Calculated properties

Calculations on ZrNi7 in P-6m2 with PBEsol yield a volume per atom of 11.5 Å^3/atom.